Computed values

formula & space group & system & theory & remark & result \\
\hline
Ni5As2 & C2/c & neutral Ni vacancy (11-fold site), 28-atom cell & r2SCAN & - & mean outward NN displacement Δr around the defect -0.025 Å; maximum atomic displacement in the host lattice 0.130 Å \\
Ga$_{4}$In$_{7}$Sr$_{3}$ & P$\bar{1}$, no. 2 & neutral indium vacancy defect (4-fold site), supercell of 28 atoms & r2SCAN & doubtful: the result may have an error that comes from the set-up or the analysis & mean outward NN displacement Δr around the defect -0.073 Å \\
AlB$_{3}$CaO$_{7}$ & Cmme, no. 67 & neutral aluminum vacancy defect, supercell of 48 atoms & r2SCAN & - & mean outward NN displacement Δr around the defect 0.145 Å; maximum atomic displacement in the host lattice 0.247 Å \\
Ge$_{2}$InSr$_{5}$ & Fmmm, no. 69 & neutral indium vacancy defect, supercell of 32 atoms & r2SCAN & - & mean outward NN displacement Δr around the defect 0.072 Å; maximum atomic displacement in the host lattice 0.128 Å \\
Zr4Ru5Ga & P4/mmm & neutral Zr vacancy (14-fold site), 40-atom cell & r2SCAN & - & mean outward NN displacement Δr around the defect -0.016 Å; maximum atomic displacement in the host lattice 0.172 Å \\
SrTi2Nb2O6 & P4/mmm & neutral Nb vacancy, 33-atom cell & r2SCAN & - & mean outward NN displacement Δr around the defect 0.096 Å; maximum atomic displacement in the host lattice 0.274 Å \\
AuBa$_{2}$BrO$_{2}$ & R$\bar{3}$m, no. 166 & neutral gold-on-bromine antisite, supercell of 24 atoms & HSE06 & - & mean outward NN displacement Δr around the defect 0.003 Å; maximum atomic displacement in the host lattice 0.009 Å \\
BiMg$_{4}$Sn$_{3}$Sr$_{2}$ & P$\bar{4}$m2, no. 115 & neutral magnesium-on-tin antisite (5-fold site), supercell of 30 atoms & r2SCAN & - & mean outward NN displacement Δr around the defect 0.041 Å; maximum atomic displacement in the host lattice 0.083 Å \\
LaAlGeO₅ & #15 & neutral O vacancy (next to 1 Ge), 48-atom simulation cell & r2SCAN & - & mean outward NN displacement Δr around the defect -0.262 Å; maximum atomic displacement in the host lattice 0.343 Å \\
AgGa$_{12}$Y$_{3}$ & P4/mmm, no. 123 & neutral silver-on-yttrium antisite (site 1 of 2), supercell of 32 atoms & r2SCAN & - & mean outward NN displacement Δr around the defect -0.040 Å; maximum atomic displacement in the host lattice 0.459 Å \\
InNi$_{4}$Tm & F$\bar{4}$3m, no. 216 & neutral indium vacancy defect, supercell of 24 atoms & PBEsol & - & mean outward NN displacement Δr around the defect -0.008 Å; maximum atomic displacement in the host lattice 0.284 Å \\
ordered Sn$_{0.25}$Ge$_{0.625}$Si$_{0.125}$ & Cm, no. 8 & neutral silicon-on-tin antisite (next to 1 Ge, 2 Si and 1 Sn), supercell of 32 atoms & r2SCAN & - & mean outward NN displacement Δr around the defect -0.172 Å; maximum atomic displacement in the host lattice 0.177 Å \\
PPt$_{5}$Ti & P4/mmm, no. 123 & neutral titanium vacancy defect, supercell of 28 atoms & r2SCAN & - & mean outward NN displacement Δr around the defect -0.005 Å; maximum atomic displacement in the host lattice 0.017 Å \\
ordered Zr$_{0.25}$Ti$_{0.75}$Zn$_{2}$ & P3m1, no. 156 & neutral titanium vacancy defect (next to 1 Ti, 12 Zn and 3 Zr), supercell of 36 atoms & r2SCAN & - & mean outward NN displacement Δr around the defect 0.004 Å; maximum atomic displacement in the host lattice 0.091 Å \\
As$_{5}$In$_{6}$Sb & C2, no. 5 & neutral indium-on-arsenic antisite (site 4 of 5), supercell of 36 atoms & r2SCAN & - & mean outward NN displacement Δr around the defect 0.122 Å; maximum atomic displacement in the host lattice 0.175 Å \\
Bi$_{2}$CdSn & I$\bar{4}$2d, no. 122 & neutral tin-on-cadmium antisite, supercell of 32 atoms & r2SCAN & - & mean outward NN displacement Δr around the defect 0.071 Å; maximum atomic displacement in the host lattice 0.119 Å \\
B$_{6}$ScV$_{2}$ & P6/mmm, no. 191 & neutral vanadium vacancy defect, supercell of 27 atoms & r2SCAN & - & mean outward NN displacement Δr around the defect 0.013 Å; maximum atomic displacement in the host lattice 0.023 Å \\
CoFe$_{2}$Ni$_{3}$Pt$_{2}$ & P4mm, no. 99 & neutral iron vacancy defect (next to 8 Ni and 4 Pt), supercell of 32 atoms & r2SCAN & - & mean outward NN displacement Δr around the defect -0.016 Å; maximum atomic displacement in the host lattice 0.039 Å \\
TaMoC2 & P-3m1 & neutral Ta vacancy, 36-atom cell & r2SCAN & - & mean outward NN displacement Δr around the defect 0.124 Å; maximum atomic displacement in the host lattice 0.136 Å \\
ordered W$_{1.5}$Mo$_{1.5}$Ni & P4mm, no. 99 & neutral tungsten vacancy defect (next to 4 Mo, 4 Ni and 4 W), supercell of 32 atoms & r2SCAN & - & mean outward NN displacement Δr around the defect -0.045 Å; maximum atomic displacement in the host lattice 0.086 Å \\
Co$_{7}$Nb & Fm$\bar{3}$m, no. 225 & neutral cobalt-on-niobium antisite, supercell of 32 atoms & PBEsol & - & mean outward NN displacement Δr around the defect -0.073 Å; maximum atomic displacement in the host lattice 0.073 Å \\
In$_{4}$Rh$_{3}$ & R$\bar{3}$m, no. 166 & neutral rhodium vacancy defect (14-fold site), supercell of 28 atoms & r2SCAN & - & mean outward NN displacement Δr around the defect -0.007 Å; maximum atomic displacement in the host lattice 0.047 Å \\
AlCoGd$_{3}$S$_{7}$ & P6$_{3}$, no. 173 & neutral sulfur vacancy defect (site 3 of 3), supercell of 24 atoms & PBEsol & - & mean outward NN displacement Δr around the defect 0.044 Å; maximum atomic displacement in the host lattice 0.187 Å \\
Ga$_{4}$PtY & P2$_{1}$/m, no. 11 & neutral gallium vacancy defect (6-fold site), supercell of 24 atoms & r2SCAN & - & mean outward NN displacement Δr around the defect -0.213 Å; maximum atomic displacement in the host lattice 0.332 Å \\